| formula | symmetry | case | theory | remark | result | observed |
|---|---|---|---|---|---|---|
| B3 AlAs(110) | - | 6.0 Å thick film | r2SCAN+D3(BJ) | - | electron affinity 4.96 eV | AlAs (zincblende, F-43m): electron affinity = 3.51 eV (298 K) |
| PtZn | P213 | - | PBEsol | - | lattice constant a 4.851 Å; density 15.16 g/cm³; mean distance to the nearest neighbour 2.545 Å; shortest distance between two atoms 2.545 Å | - |
| TiPt3SSe7 | Pm | neutral Se vacancy (site 1 of 7), 24-atom cell, from the pure elements | MACE-MPA-0 (machine-learned potential) | doubtful: it includes the strain energy of another functional's geometry | formation energy 1.20 eV | - |
| ZnCu2(100) | C2/m | 3.9 Å thick film | LDA | - | work function 4.36 eV | - |
| MoSeTe | R3m | sheet, 3 layers | LDA | doubtful | ionization potential 3.83 eV | - |
| HgCdSSe | R3m | - | PET-OMAD-S (machine-learned potential) | - | volume 26.7 Å³ per atom | - |
| MoZrTe4 | P21/m | Va_Te^0 (site 4 of 4), 24-atom cell, chemical potentials of the pure elements | r2SCAN+rVV10 | - | formation energy 2.12 eV | - |
| Sb2Se3 | - | I substituting for Se (site 1 of 3) in a sheet, 16.7% I | PBEsol | doubtful | work function 4.30 eV | - |